Simulation summary

[PBEsol on HSE06 geometries] GaN (gallium(III) nitride), Ge(Ga)–V(Ga), charge -1, spin 1/2, about Cs symmetry, nucleus: Ga with 4 N at 1.92 to 1.97 Å, 1.92 Å from the atom with the most spin: CQ(⁶⁹Ga) = 13.0 MHz, net spin within the atom's Voronoi cell = 0.000 electrons